First-principles data

RbGaGeSe3 (space group Cmcm) by r2SCAN+rVV10 => dNN(Ga–Se) 2.36 angstrom, dNN(Ge–Se) 2.79 angstrom, dNN(Rb–Se) 3.46 angstrom
BaLa2Ga6 (space group P6/mmm) by r²SCAN => number of electrons in occupied 5p states per Ba atom 5.9, EF-referenced center of mass of the occupied Ba 5p partial DOS -13.19 eV, number of electrons in occupied 5d states per La atom 1.9, EF-referenced center of mass of the occupied La 5d partial DOS -1.66 eV, number of electrons in occupied 4f states per La atom 0.1, EF-referenced center of mass of the occupied La 4f partial DOS -1.38 eV
AuGeTe2 (space group Pmm2) by r2SCAN+rVV10 (remark: metallic, and in good metals electrons carry most of the heat) => Pugh's ductility index (B/G) 2.17, longitudinal wave velocity 3.50 km s⁻¹, S-wave velocity VS 1.87 km s⁻¹, vm 2.09 km s⁻¹, Debye temperature TD 214 K, minimum lattice thermal conductivity κ_min 0.48 W m⁻¹ K⁻¹
Ni₈Al₂P (space group Immm) by r²SCAN => unscreened Drude plasma energy 3.59 eV, minimum Drude plasma frequency over polarization directions 2.96 eV, position of the lowest plasmon resonance 17.69 eV, quasi-static Q_LSPR (−ε1/ε2) at 633 nm 0.40, fraction of incident sunlight absorbed by an opaque specimen 38 %, VLT (10 nm film) 29 %
Y₆CSe₂S₃ (space group C2/m) by r²SCAN => absorption cross section per unit volume of a small sphere in water from 400 to 700 nm 30 μm²/μm³, absorption cross section per unit volume of a small sphere in water from 700 to 1350 nm 12 μm²/μm³
Ba2Cu2In (space group Cmmm) by r²SCAN => K0 28 GPa
KUS₂ (space group R3̄m) by r2SCAN+rVV10 => Bader partial charge averaged over K sites 0.80 e, Bader partial charge averaged over U sites 1.90 e, Bader partial charge averaged over S sites -1.35 e
TlAgB₂Br₈ (space group R3̄) by r2SCAN+rVV10 => mean atoms-in-molecules (AIM) basin volume for Tl 31.1 Å³, mean atoms-in-molecules (AIM) basin volume for Ag 20.4 Å³, mean atoms-in-molecules (AIM) basin volume for B 4.5 Å³, mean atoms-in-molecules (AIM) basin volume for Br 32.0 Å³
Sc3IrGa2 (space group P4/mmm) by r²SCAN => mean atomic volume 17.9 Å^3/atom
Y3CoAg (space group P-1) by r²SCAN => maximum sphere-projected spin moment 1.22 μ_B
La₃Ga₅SiO₁₄ (space group P3) by r²SCAN => me* 0.45 m₀
La₆Ir₃Ag (space group P2₁/m) by r²SCAN => density of states at the Fermi level 0.65 per eV per atom
LaRh₄In₆ (space group I4̄2m) by r²SCAN => heat of formation -0.53 eV atom⁻¹
KPuO2(CO3) (space group P63/mmc) by r2SCAN+U => dNN(C–O) 1.28 angstrom, dNN(Pu–O) 1.80 angstrom, dNN(K–O) 2.99 angstrom
LaO2 (space group P-1) by r2SCAN shifted to the HSE06 gap => n at 589 nm along the indicatrix axis 40° from the crystallographic c axis 2.00, refractive index at 589 nm in a direction 6° from the b axis 2.01, 589 nm refractive index along an indicatrix axis inclined at 21° to a 2.11
SrCu(SO₄)₂ (space group P1̄) by r²SCAN => mean atomic volume 11.8 Å^3/atom